[PBEsol ΔSCF] BaBeO2 (space group Cmce, no. 64): Stokes shift of Ce(III) luminescence = 0.55 eV